First-principles data

RPBE on r2SCAN+rVV10 geometries run on ferroelectric orthorhombic (Pca2_1) ZrO2(001) sandwiched between RhAl(110) electrodes under short-circuit conditions, monodomain ferroelectric 8 cation layers thick, CsCl-phase RhAl strained to be commensurate with it, sharp interfaces, zero of polarization at cubic fluorite (remark: not checked against measurements) finished: out-of-plane electric field in the film (negative if it opposes the polarization) = 2.9 MV/cm
LAK on r2SCAN geometries run on a-InGaO (In:Ga = 3:1), In atom (bonded to 5 O; 2.88 Å from the defect) at interstitial H (charge +1; as a hydroxyl; nearest metals In at 2.5 Å, In at 2.7 Å, In at 2.9 Å, In at 3.0 Å and In at 3.1 Å) (remark: such values missed their lab check, which had only other elements; a learned potential made the glass) finished: quadrupole coupling C_Q of ¹¹⁵In = 143 MHz
r2SCAN run on amorphous Ga2O3, Ga atom (bonded to 5 O; 3.87 Å from the defect) at an O vacancy (charge +2; the missing O was bonded to 3 Ga; nearest metals Ga at 2.4 Å, Ga at 2.7 Å, Ga at 2.8 Å, Ga at 3.0 Å and Ga at 3.0 Å) (remark: not checked against measurements; a learned potential made the glass; without the cell's charged background, about 0.2 eV higher per unit of positive charge; with the core hole its sign may differ) finished: initial-state Ga 1s binding-energy shift (relative to its element's mean in the defect-free film) = 0.09 eV, initial-state Ga 1s binding-energy shift (relative to the same atom without the defect) = -0.07 eV
HSE06 run on cubic diamond (C), Se_C center, net spin moment: 1 μB for charge +1, 0 μB for charge 0 finished: mass-weighted displacement ΔQ between the charge states (+1/0) = 1.15 amu^½ Å, largest displacement of an atom between the charge states (+1/0) = 0.11 Å
optB88-vdW//rev-vdW-DF2 run on reaction Ru(acac)3* + H* → Ru(acac)2* + Hacac* on Al/Ru-terminated RuAl(110), Hacac: acetylacetone (enol), acac: acetylacetonate (remark: this method puts whole depositions too far uphill) finished: reaction energy (each species adsorbed separately) = -0.05 eV
PBEsol run on wurtzite BeO in P63mc, Ag migration by the interstitial mechanism, path: the lowest for long-range travel within one plane, charge 0 (remark: a rival form or path lies close; not checked against measurements) finished: migration volume (positive if pressure raises the barrier) = 3.8 Å³
r2SCAN on r2SCAN+rVV10 geometries run on amorphous SiO2 with 4.1 F per nm², surface Si atom (bonded to 4 O, and to N of the adsorbate; 1.2 Å below the adsorbate-free surface's top heavy atom) beside intact adsorbed Hf(NEtMe)4, coverage 0.69 per nm² (remark: one small patch, and a learned potential made the glass; the surface is metastable, as it has a lower form) finished: Bader charge of Si (ground state) = 3.21 e, Bader charge of Si (with the core hole, counting its charge) = 3.25 e
r2SCAN run on amorphous In-Ga-Zn oxide (In:Ga:Zn = 1:1:2), Ga atom (bonded to 4 O; 2.43 Å from the defect) at interstitial H (charge -1; as H on metal; nearest metals Ga at 1.7 Å, Zn at 1.8 Å, Zn at 2.3 Å, Ga at 2.4 Å and Ga at 3.5 Å) (remark: such values missed their lab check; a learned potential made the glass; usually not the lowest form at this charge) finished: quadrupole coupling C_Q of ⁷¹Ga = 16.6 MHz, field-gradient asymmetry η = 0.19
r2SCAN run on S-doped GaSb (F-43m, 6.25% of Sb sites substituted, 1.1×10²¹ cm⁻³), host at its undoped r2SCAN+rVV10 lattice constants, with regularly spaced neutral dopants (remark: the same calculation in HSE06 missed its lab check) finished: change from spin-orbit coupling in the optical effective mass (undoped host with as many electrons in rigid bands) = 2 %
r2SCAN+rVV10 on r2SCAN geometries run on surface of amorphous InGaZnO4, initially bare, with 3.4 HF per nm² added, recoil ejection of F from the surface, PKA: F with 1 F–In bond to the surface, depth from topmost atom: 0.90 Å, direction: outward normal, cell: 1.16 nm², temperature: 0 K (remark: not checked against measurements; a learned potential made the glass) finished: frozen-atom removal energy (to take neutral F far away with every atom frozen) = 5.33 eV
r2SCAN run on Ta2AlC in P63/mmc, Be migration by the vacancy mechanism, on Al's site, paired with a vacancy of Al (remark: this method missed its lab check) finished: activation energy of diffusion at a fixed vacancy concentration = 0.76 eV
r2SCAN run on a-GaZnO (Ga:Zn = 5:1), O atom (bonded to 2 Ga and 2 Zn; 3.38 Å from the defect) at interstitial H (charge -1; as a hydroxyl; nearest metals Ga at 2.4 Å, Ga at 2.5 Å, Zn at 2.8 Å, Ga at 2.9 Å and Ga at 3.0 Å) (remark: such values missed their lab check; a learned potential made the glass; metals trap two of the electrons; includes a lasting rearrangement of the glass; the sign means little, as η is near 1) finished: quadrupole coupling C_Q of ¹⁷O = 3.20 MHz, field-gradient asymmetry η = 0.95